Calculated properties

Crystal	Space group	Functional	Result
U₅O₁₂Cl	Pmma	r2SCAN+U	minimum uranium–oxygen bond distance d_min 2.07 angstrom; minimum uranium–chlorine bond distance d_min 2.77 angstrom
TiW	Pbcm	r2SCAN	shortest W–W distance 2.64 angstrom; minimum titanium–tungsten bond distance d_min 2.71 angstrom
Ag2TeS3	Cc	r2SCAN	minimum tellurium–sulfur bond distance d_min 2.36 angstrom; minimum silver–sulfur bond distance d_min 2.51 angstrom
KCa2BiCl8	P2/m	r2SCAN+rVV10	minimum calcium–chlorine bond distance d_min 2.69 angstrom; minimum bismuth–chlorine bond distance d_min 2.70 angstrom; minimum potassium–chlorine bond distance d_min 2.95 angstrom
La₄ZnIn₂	R3̄m	r2SCAN	minimum lanthanum–zinc bond distance d_min 3.33 angstrom; minimum lanthanum–indium bond distance d_min 3.35 angstrom
PbMnIn2I6	R3	r2SCAN+U+rVV10	minimum manganese–iodine bond distance d_min 2.89 angstrom; minimum lead–iodine bond distance d_min 3.17 angstrom; minimum indium–iodine bond distance d_min 3.46 angstrom
Sn₂SbSe	P4mm	r2SCAN+rVV10	minimum tin–selenium bond distance d_min 2.73 angstrom; minimum tin–antimony bond distance d_min 3.02 angstrom
NaIrH₂Cl₈	C2/m	r2SCAN+rVV10	minimum hydrogen–chlorine bond distance d_min 1.30 angstrom; minimum iridium–chlorine bond distance d_min 2.27 angstrom; minimum sodium–chlorine bond distance d_min 2.76 angstrom
Ba2Ag2TeSF2	P4mm	r2SCAN	minimum barium–fluorine bond distance d_min 2.63 angstrom; minimum silver–sulfur bond distance d_min 2.72 angstrom; minimum silver–tellurium bond distance d_min 2.88 angstrom
Sr₂Au₃Ga₄Si	P4̄m2	r2SCAN	minimum gold–gallium bond distance d_min 2.57 angstrom; minimum gallium–silicon bond distance d_min 2.62 angstrom; minimum strontium–gallium bond distance d_min 3.36 angstrom
V2WMn	F-43m	r2SCAN	minimum vanadium–manganese bond distance d_min 2.59 angstrom; shortest V–V distance 2.59 angstrom; minimum vanadium–tungsten bond distance d_min 2.59 angstrom
Sc₃CuSi₂	Pnma	r2SCAN	minimum copper–silicon bond distance d_min 2.37 angstrom; minimum scandium–copper bond distance d_min 2.66 angstrom; minimum scandium–silicon bond distance d_min 2.75 angstrom
Ca5Bi3	P63/mcm	r2SCAN+rVV10	minimum calcium–bismuth bond distance d_min 3.13 angstrom
La₆CN₂F₃	C2/m	r2SCAN	minimum lanthanum–nitrogen bond distance d_min 2.51 angstrom; minimum lanthanum–carbon bond distance d_min 2.58 angstrom; minimum lanthanum–fluorine bond distance d_min 2.69 angstrom
potassium scandium diphosphate (KScP₂O₇)	P2₁/c	r2SCAN	minimum phosphorus–oxygen bond distance d_min 1.50 angstrom; minimum scandium–oxygen bond distance d_min 2.04 angstrom; minimum potassium–oxygen bond distance d_min 2.76 angstrom
RbCuTeBr₆	C2	r2SCAN+rVV10	minimum copper–bromine bond distance d_min 2.38 angstrom; minimum tellurium–bromine bond distance d_min 2.69 angstrom; minimum rubidium–bromine bond distance d_min 3.40 angstrom